DFT results

Q: What does LDA give for antipolar o-HfO2 (Pbca) (in-plane cell vectors of the polar phase's (111) plane scaled by 0% biaxial strain, own orientation of lowest energy) (remark: not checked against measurements)?
A: The shortest axis of the pseudocubic unit cell is 4.959 Å, the length of the middle pseudocubic axis is 5.000 Å and the largest pseudocubic lattice parameter is 5.179 Å.

Task: estimate the r2SCAN+rVV10 result for hexafluoroacetylacetone (enol) adsorbed on bare InP(110) (coverage 0.68 per nm², intact) (remark: this method missed its lab check).
Answer: binding energy to the surface (negative if bound) -1.25 eV

Q: What does RPBE//r2SCAN+rVV10 give for the reaction 1/2 Cl2(g) → Cl(surface) on initially bare Ir(111), after adsorbing 15.7 Cl per nm² (0.76 nm² cell) (remark: r2SCAN+rVV10 missed its lab check; a rebuilt layer, which a real surface needn't reach)?
A: The avg. reaction energy, zero to current coverage is -0.67 eV and the interval-averaged reaction energy (coverage from 11.8/nm² to the current coverage) is -0.26 eV.

Q: What does rev-vdW-DF2 give for the reaction Al(CH3CH(CH2)CH3)(Cp)* → Al(CH3CH(CH2)CH3)* + (Cp)* on Al-terminated γ-TiAl(110) (remark: this method puts whole depositions too far uphill)?
A: The reaction energy with each species adsorbed separately is -0.24 eV.

Q: What does transition-state theory on rev-vdW-DF2//r2SCAN+rVV10 give for the reaction HfCp(NMe2)3 → Hf(C5H5)(NMe2)2* + NMe2* (HfCp(NMe2)3 = (cyclopentadienyl)tris(dimethylamido)hafnium) at a full inhibitor layer of iodoethane (bound by EtI → C2H4* + I* + ½ H2; 2.5 per nm²) on bare Ru(0001) (1.57 nm² cell, gas at 10 Pa) (remark: not checked against measurements; from a constrained structure, not a true saddle; the inhibitors move aside, over an unknown barrier; with estimated vibrations)?
A: The log10 of the surface reaction rate constant relative to the adsorbed state, k in s⁻¹, T = 250 °C is -16.3.

Task: estimate the r2SCAN-D4//ωB97X-D3(BJ) result for the gas-phase dissociative ionization e⁻ + AsHMe → AsH⁺ + CH3 + 2 e⁻ (remark: not checked against measurements).
Answer: thermodynamic threshold (T = 0 K) 12.17 eV

Q: What does ωB97X-D3(BJ) give for gaseous OsF2⁻ (quartet, anion of: osmium difluoride)?
A: The center-to-ligand Os-F separation is 1.931 Å and the θ(F–Os–F) is 180 °.

Task: estimate the binary-encounter-Bethe (BEB) theory on Hartree-Fock orbitals with an ωB97M-V threshold result for gaseous BMe2(iPr) (name: isopropyldimethylborane) (remark: not checked against measurements).
Answer: total electron impact ionisation cross-section at 10 eV 0.00602 Å², total electron impact ionisation cross-section at 12 eV 0.291 Å², total electron impact ionisation cross-section at 15 eV 1.42 Å², total electron impact ionisation cross-section at 20 eV 5.10 Å², total electron impact ionisation cross-section at 30 eV 10.5 Å² and total electron impact ionisation cross-section at 50 eV 15.0 Å²

Q: What does transition-state theory on r2SCAN+rVV10 give for SiCl4 adsorbed on dehydrated amorphous SiO2 with 1.4 free OH groups per nm² and strained, exposed Si atoms (supercell area of 1.45 nm²) (remark: not checked against measurements; one patch of a glass that a learned potential made; the slab has a lower form)?
A: The Arrhenius activation energy E_a,des for desorption of the intact molecule, T = 250 °C is 0.45 eV, the log10(ν_des / s⁻¹) for desorption of the intact molecule at 250 °C is 15.9, the log10 of the molecular desorption rate constant in s⁻¹ at 150 °C is 10.5, the log10 of the molecular desorption rate constant in s⁻¹ at 250 °C is 11.6, the log10 of the molecular desorption rate constant in s⁻¹ at 350 °C is 12.2 and the log10 of the molecular desorption rate constant in s⁻¹ at 450 °C is 12.7.

Task: estimate the r2SCAN+rVV10 result for the reaction AlCl* + F* + HCl(g) → AlCl2* + HF(g) at a top Al atom (originally bonded to 4 F and 2 O) on amorphous-state AlOF (for a reconstructed variant of the surface, lateral cell area 1.39 nm²) (remark: not checked against measurements; a state may be metastable; one site of one small amorphous model).
Answer: ΔE_uptake of the ligand 0.46 eV

Task: estimate the ωB97M(2)//PBE0-D3(BJ) result for the gas-phase reaction Al(CH3)2I → Al(CH3) + CH3I (remark: not checked against measurements).
Answer: molar reaction enthalpy at 298 K 313.1 kJ/mol

Task: estimate the HSE06 on r2SCAN geometries result for an O atom (bonded to 4 In; 3.00 Å from the defect) at interstitial H (charge -1; as H on metal; nearest metals In at 1.9 Å, In at 2.3 Å, In at 2.7 Å, In at 3.2 Å and Ga at 3.4 Å) in amorphous ternary oxide containing indium and gallium in a mole ratio of 1 to 1 (remark: such values missed their lab check; a learned potential made the glass; usually not the lowest form at this charge).
Answer: ¹⁷O quadrupole coupling constant (C_Q) 4.30 MHz